First-principles data

wolframite-type indium vanadate
functional: PBE0
calculated E_gap: 3.77 eV